Computed values

r2SCAN+rVV10 predicts that the band of the O-H stretch of weakly hydrogen-bonded OH bonded to Si and Y (one mode per cell) at the reacting site after the step Y-O-H* + HfCl4 → Y-O-HfCl3* + HCl (earlier: YCp3 binds at O-H and loses Cp as CpH, then H2O replaces the grafted group's Cp with OH, releasing CpH (twice)) on α-cristobalite SiO2(101) with a single-silanol density of 4.9 nm⁻² (in-plane cell area of 1.6 nm²) (remark: such values missed their lab check in r2SCAN+rVV10; one OH had gained or lost an atom beforehand, which the equation doesn't show; the product may have lower forms; rough for a hydrogen-bonded group) has an anharmonic frequency (Morse estimate) of 3419 1/cm.
HSE gives nitrogen interstitial close to the amorphous HfO2/amorphous In3GaZn2O8 interface (0.6 Å into the amorphous In3GaZn2O8 from interface 2, bonded to 2 O at charge +3, bonded to 2 Hf + 1 In + 1 O at charge -1) (remark: one site in one model) a net spin moment of the cell at charge +3 of 0.00 Bohr magnetons, a shortest bond distance from the N atom, to a neighbouring O, charge state +3 of 1.233 angstrom and an IAO partial charge on N (charge state +3) of 0.29 e.
r²SCAN predicts that the recoil ejection of F from the surface of (111) face of silicon with F at a coverage of 2.6 nm⁻² substituting for Cl in an original termination of one Cl per outermost atom (outward normal impulse on the fluorine atom, bound to 1 surface silicon atom and recessed 0.45 Å from the highest atom, 1.15 nm² simulation cell at 0 K) (remark: this method missed its lab check on differences between elements' cohesive energies) has a rigid dissociation energy for loss of neutral F (no atoms relaxed) of 5.73 eV.
r2SCAN + T-matrix and Boltzmann transport predicts that interstitial F in zinc-blende AlAs in F-43m (charge -1, no free-carrier scattering, 1e20 defects/cm³, 300 K, relaxation-time approximation) (remark: this method missed its lab check on dopants that give free carriers; the defect's scattering is probably a little low) has a phonon frequency f_50 at 50% of the accumulated κph of 1.7 THz and a phonon mean-free-path threshold below which 50% of heat conduction occurs of 390 nm.